Computed values

Within GGA-PBEsol, B1 MgO with 8 substitutional Sr on the Mg sublattice per 16-formula-unit supercell (single quasirandom supercell, lattice fixed at its zero-stress parameters, P1 symmetry, a ≤ b ≤ c in pseudocubic notation, single-domain state at 0 K) (remark: the same calculation in r2SCAN+rVV10 missed its lab check; r2SCAN+rVV10 misses the rise in permittivity seen in real (Be,Mg)O films) is found to have a lowest principal value of the static dielectric constant κ of 12.9, an intermediate principal static relative permittivity of 14.9 and a largest principal component of the total (electronic + ionic) static dielectric tensor of 16.6.
Within GGA-PBEsol, the band of the skeletal bend at CH bonded to two C (the lower in wavenumber of 2 such; one mode per cell) at the reacting site after the step O-H* + SiPh(OMe)3 → O-SiPh(OMe)2* + MeOH on hydroxylated (101) face of α-cristobalite SiO2 with 4.9 OH nm⁻² present as single silanols (A_cell = 1.6 nm²) (remark: not checked against measurements; the product may have lower forms) is found to have an out-of-plane IR intensity per cell of 0.0 km/mol.
SiClOH_ads → SiOH_ads + Cl_ads on silicon-terminated tetragonal MoSi2(112) was studied in r2SCAN+rVV10//rev-vdW-DF2 (remark: the same calculation in rev-vdW-DF2 missed its lab check), where its forward activation barrier from the adsorbed reactant equals 0.42 eV.
the dissociation of an isolated PtBr2(CO)2 molecule into PtBr(CO)2 and Br⁻ upon capture of a free electron was studied in B2GP-PLYP-D3(BJ)//ωB97X-D3(BJ) (remark: not checked against measurements), where its 0 K thermochemical threshold energy equals -0.32 eV.
tetragonal P42/nmc Hf0.5Zr0.5O2 with Nd substituting 18.8% of the cation sites and charge-compensating vacancies on 4.69% of the O sites (σ = 0, single SQS configuration, Hf13Zr13Nd6O61) was studied in r²SCAN (remark: the same calculation in r2SCAN+rVV10 missed its lab check; the polar phase is strongly distorted; the tetragonal cell is distorted, and is tetragonal only on average; nearer to cubic than to tetragonal), where its energy referenced to the polar Pca21 structure equals -48.1 meV per formula unit.
Within r2SCAN on HSE06 geometries, interstitial Co in monoclinic HfO2 [P21/c] (charge +1, spin 1, about Ci symmetry, nucleus: Hf with 7 O at 2.03 to 2.27 Å, 4.7 Å from the atom with the most spin, mean of 2 alike) (remark: hardly checked against measurements for such a metal; the isotropic part lacks core polarization) is found to have an isotropic hyperfine coupling constant of ¹⁷⁷Hf of 1.56 MHz and a ¹⁷⁷Hf dipolar HFC A_dip (A∥ = A_iso + 2A_dip) of 0.20 MHz.
Within B2GP-PLYP-D3(BJ)//ωB97X-D3(BJ), the gas-phase dissociation ZnMe(tBu) → Zn(tBu) + CH3 (remark: not checked against measurements) is found to have a BDE(0 K) of 2.87 eV.
the gas-phase DEA reaction e⁻ + RuH → Ru⁻ + H was studied in r2SCAN-D4//ωB97X-D3(BJ) (remark: not checked against measurements; an atom's spin-orbit lowering may be too small), where its 0 K thermochemical threshold energy equals 1.86 eV.
Within ωB97M-V/SMD//B3LYP-D4, Al–O bond cleavage by HCl in the aluminum silicate cluster model Al(OH)2(H2O)-OSi(OH)3 in aqueous solution (1 M pre-complexed etchant, +3 explicit H2O, new metal-ligand bond forms first) (remark: this method missed its lab check; includes the metal's uptake of water; the metal may hold too few waters; forms with a further bridge, which can be much lower, were left out) is found to have an electronic energy of the post-reactive complex measured from the reactants at infinite separation of -77.2 kJ/mol.
Within r²SCAN, an O atom (bonded to 3 Hf at 2.11 to 2.53 Å and 1 Ta at 2.23 Å; 2.2 Å into the monoclinic HfO2(001) from the electrode's outer plane) in a stack of TaN(001)/m-HfO2(001)/TaN(001) stack (remark: one small model of the interface; the stack has a lower, rebuilt form) is found to have a q_Bader(O) in the ground state of -1.42 e and an electron accumulation on the atom upon its core ionization, counted over bands within approx. 1 eV of the Fermi level of 0.00.
Within RPBE + harmonic transition-state theory on rescaled r2SCAN geometries and vibrations, H_i diffusion in hexagonal AlCV2 [P63/mmc] (over-barrier hopping only, fastest axis, (001) in-plane, in H2 at 1 bar, treated as a dilute solid solution with no compound precipitating) (remark: not checked against measurements) is found to have a base-10 logarithm of the permeability in atoms per meter per second at 100 °C of 7.6, a base-10 logarithm of the permeability in atoms per meter per second at 400 °C of 12.6 and a base-10 logarithm of the permeability in atoms per meter per second at 800 °C of 15.0.
The reaction N-H* + Ru(tmm)(CO)3 → N-Ru(CO)3(tmm·H)* (Ru(tmm)(CO)3 = tricarbonyl(trimethylenemethane)ruthenium) at a full inhibitor layer of butylamine (bound by BuNH2 → C4H11N*; 1.7 per nm²), less one molecule per cell, on amorphous Si3N4 with 4.3 NH2 and 4.3 NH per 100 Å² of surface (slab cell with a surface area of 1.16 nm²) was studied in r2SCAN+rVV10 (remark: not checked against measurements; a lower path may exist; from a constrained structure, not a true saddle; its edge-sharing tetrahedra may be unusually reactive; one patch of a glass that a learned potential made; the slab has a lower form; the true top may be higher), where its ΔETS (vs. separated reactants) equals 0.24 eV, its activation barrier from the adsorbed state equals 0.98 eV and its increase in TS energy caused by the inhibitor, relative to the uninhibited surface, each at its best site equals -0.13 eV.
Within scalar-relativistic r2SCAN, an isolated pair of neutral Ag and In atoms (lowest electronic state found) is found to have a HOMO level at 0.8 Å separation of -5.57 eV, a HOMO level at 0.9 Å separation of -5.88 eV, a HOMO level at 1 Å separation of -5.61 eV, a HOMO level at 1.1 Å separation of -5.55 eV, a HOMO level at 1.2 Å separation of -5.05 eV and a HOMO level at 1.3 Å separation of -4.37 eV.
an isolated system of one neutral argon atom and one neutral cadmium atom (lowest-lying state found, unrestricted orbitals) was studied in scalar-relativistic Hartree-Fock (remark: unlike r2SCAN's), where its net number of unpaired electrons at 0.4 Å equals 2.
Within rev-vdW-DF2, CH3CN* + O* → CH2CN* + OH* on Co(0001) is found to have a breaking C-H bond distance at the TS of 1.53 Å, a H-O separation at the saddle point for the nascent bond of 1.15 Å, a magnitude of the imaginary frequency at the transition state in the rigid-slab approximation of 1070 cm-1, a total net Bader charge of the adsorbed species in the TS geometry of -1.45 e and a ZPE correction to the forward barrier of -0.16 eV.
Measurements on NiSi (Pnma) find a work function of 4.82 eV. A (111) slab of orthorhombic NiSi [Pnma] (outer planes as cut: Si/Ni/Ni/Si at depths of 0.0/0.7/1.0/1.7 Å, axes: 5.2 × 3.4 × 5.6 Å) was studied in r2SCAN+rVV10//rev-vdW-DF2 (remark: not checked against measurements; the surface reconstructs far from this termination), where its WF equals 4.89 eV.
Within RPBE on rescaled r2SCAN geometries, a free-standing 0.63 nm thick (110) film of cubic AlRu [Pm-3m] (slab of 3 atomic layers, ordered Cl adlayer (7.9 atoms/nm²) on the top surface, 300 K, transport along [001]) (remark: not checked against measurements; functionals differ widely on its moments; the adsorbed atoms are so close that they probably repel and overlap) is found to have a ballistic Landauer conductance per width of 7.38 G₀/nm, an area-normalized ballistic conductance of 0.893 ×10¹⁵ S/m², a conductance per unit cross section relative to bulk in the ballistic limit of 0.719, a (σ/τ)/(σ/τ)_bulk at equal constant τ of 0.544 and a ballistic conductance relative to the clean film along the same crystal direction of 0.885.
An O atom (bonded to 3 In and 1 Ga at 1.91 to 2.23 Å) in amorphous InGaZnO4 generated with a cooling rate of 3 K/ps (sample 2, generated by quenching, no defect introduced) was studied in LAK on r2SCAN geometries (remark: such values missed their lab check; a learned potential made the glass), where its ¹⁷O quadrupole coupling constant (C_Q) equals -2.36 MHz.
the aqueous cleavage of the Si-N bond of Si(NHSiH3)2(OH)-NHSiH3 (a cluster model of silicon nitride) by HF with acetic acid (3 further explicit waters, etchant at 1 mol/L, its parts already together, an alternative to the lowest path found, associative path) was studied in LC-ωPBE-D3(BJ)/SMD//B3LYP-D4 (remark: this method missed its lab check; ωB97M-V's Si-N barriers are far below those from measured etch rates), where its effective activation Gibbs energy at 25 °C (maximum rise above the lowest preceding minimum, reactants included) equals 34.9 kJ/mol.
Antisite scandium on the aluminum sublattice in cubic AlSc [Pm-3m] was studied in r²SCAN (remark: it's magnetic in only some functionals), where its point-defect relaxation volume from a 216-site supercell calculation equals 13.3 Å3, its distance from the point-defect atom to the closest scandium atom equals 2.99 Å, its Q_Bader(Sc), defect atom equals 1.04 e and its local magnetic moment of the Sc defect atom, positive when parallel to the cell's total moment equals 0.63 Bohr magnetons.
Within B3LYP-D4/C-PCM with no outer waters, aqueous [GeF(OH)3(H2O)] (trigonal bipyramidal, singlet) is found to have an O-H bond distance (most positive H) of 0.973 Å, a zero-point energy correction of 177.9 kJ/mol and a coordination number of the Ge center of 5.
Within rev-vdW-DF2//r2SCAN+rVV10, the reaction Zn(C2H5)* + Cl* → Zn vacancy + ZnCl(C2H5)(g) at a top Zn atom (originally bonded to 4 Cl) on δ-ZnCl2(100) surface (A = 1.82 nm² per surface cell) (remark: not checked against measurements) is found to have a ΔE_des of the etch product of 1.46 eV.
In experiments on Si (Fd-3m), the defect level above the valence band is 0.26 eV (for Mn, donor, ++/+, interstitial), the defect level above the valence band is 0.25 eV (for Mn, double donor, +/++, interstitial), the defect level above the valence band is 0.75 eV (for Mn, donor (0/+), interstitial) and the defect level below the conduction band is 0.42 eV (for Mn, donor, interstitial). A manganese interstitial defect in Si-I was studied in HSE (remark: a lower state may be missing; less sure for a partly filled d or f shell; this method missed its lab check), where its transition level ε(2+/1+) measured from the VBM equals 0.40 eV, its transition level ε(2+/1+) measured down from the CBM equals 0.75 eV, its transition level ε(1+/0) measured from the VBM equals 0.96 eV and its transition level ε(1+/0) measured down from the CBM equals 0.18 eV.
Within LAK on r2SCAN geometries, ZnO (hexagonal, P63mc) with 2.78% Sb occupancy on the Zn site (1.2×10²¹ cm⁻³) (neutral dopants in a periodic supercell, lattice constants fixed at the undoped r2SCAN values, 3m site symmetry, without SOC) (remark: the same calculation in HSE06 missed its lab check; another form is close in energy, and other methods may prefer it) is found to have an optical effective mass along the c axis (undoped host, rigid bands, same electron concentration) of 0.458 mₑ and an optical effective mass for E ⊥ c (pure host, rigid bands, equal electron count) of 0.475 mₑ.
Within B2GP-PLYP-D3(BJ)//ωB97X-D3(BJ), the gas-phase dissociation WOCl4(OMe2) → WOCl3(OMe2) + Cl (remark: not checked against measurements) is found to have a BDE(0 K) of 2.74 eV.
Within scalar-relativistic LDA, an isolated system of one neutral cadmium atom and one neutral osmium atom (lowest state found, E(AB) − E(A) − E(B)) (remark: not checked against measurements) is found to have a V(r = 0.4 Å) of 8077.2 eV, a V(r = 0.45 Å) of 5585.1 eV, a V(r = 0.5 Å) of 3974.9 eV, a V(r = 0.6 Å) of 2166.4 eV, a V(r = 0.7 Å) of 1239.5 eV and a V(r = 0.8 Å) of 723.5 eV.
A Ga atom (neighbours O at 1.83, 1.85 and 1.87 Å; nearest metal Ga at 2.71 Å; 1.9 Å from the defect) with the most spin in its sphere at an O vacancy (charge +1; the missing O was bonded to 3 Ga; nearest metals Ga at 1.5 Å, Ga at 1.9 Å, Ga at 2.1 Å, Ga at 3.2 Å and Ga at 3.5 Å) in amorphous In-Ga-O with In:Ga = 1:5 was studied in HSE06 on r2SCAN geometries (remark: a learned potential made the glass; this form is never the stable one in HSE06), where its s-projected atomic spin population (PAW sphere) equals 0.116 electrons, its p-orbital spin population in the atom's PAW sphere equals 0.130 electrons and its spin-up minus spin-down d occupation in the atom's PAW sphere equals 0.006 electrons.
Within PBEsol on r2SCAN geometries, slip by 1/2[11-1] on (112) in cubic AlRh [Pm-3m] (remark: not checked against measurements; the energy rises all the way to the end) is found to have a γ_usf with in-plane atomic positions held fixed and relaxation along the plane normal of 1514 mJ/m².
wurtzite GaN alloyed with Sb at 4.17% of the cation sites (σ = 0, Ga46Sb2N48 SQS (one configuration), lowest path found for P reversal of 48 f.u., no constraint on the path) was studied in r2SCAN+rVV10 (remark: not checked against measurements; the saddle is unconfirmed; may be too low), where its polarization reversal barrier equals 118.5 meV per formula unit.
Within HSE06 + one-dimensional multiphonon theory, a phosphorus-for-oxygen substitution in cubic In2O3 (spin-polarized, total moment 1 μB at charge state +2 and 0 μB at charge state +1) (remark: it has rearranged away from the named sites; one charge is never the lowest (negative U); the host also self-traps holes; the repulsion is overstated; such values missed their lab check badly, and real capture can be far faster) is found to have a hole trapping cross-section at 300 K, direct multiphonon mechanism, trap charge +1 before capture of 9.9e-24 cm², a hole trapping cross-section at 450 K, direct multiphonon mechanism, trap charge +1 before capture of 1.6e-22 cm², a hole capture coefficient Cp at 300 K by direct multiphonon capture, initial charge state +1 of 5.1e-17 cm³/s and an Ea of the hole-capture cross-section σp(T) around 300 K (initial charge state q = +1) of 0.18 eV.
Within LAK on r2SCAN geometries, a Ga atom (with a share of the trapped electrons; neighbours O at 1.94, 1.96, 1.96 and 1.98 Å; nearest metal Ga at 2.58 Å; 1.76 Å from the defect) at an O vacancy (charge 0; the missing O was bonded to 2 Ga and 1 Zn; nearest metals Ga at 1.6 Å, Ga at 1.8 Å, Zn at 2.5 Å, Ga at 3.0 Å and Ga at 3.3 Å) in amorphous Ga-Zn-O with Ga:Zn = 5:1 (remark: such values missed their lab check; a learned potential made the glass) is found to have a quadrupole interaction constant C_Q of the ⁷¹Ga nucleus of 20.2 MHz and a η (EFG) of 0.44.
Adsorbed atomic S on the (111) surface of cubic Ni [Fm-3m] (S in an hcp site at the close-packed B-type step (triangular microfacet) of unreconstructed vicinal (332), coordinated to 1 step-edge Ni and 2 terrace Ni, terrace width 11.3 Å, one S per 7.3 Å of step) was studied in GGA-PBEsol, where its vertical position with respect to the bulk-terminated step edge (positive upward) equals 1.53 Å, its lateral offset from the unrelaxed step edge toward the lower terrace equals -1.32 Å and its shortest sulfur-nickel distance equals 2.10 Å.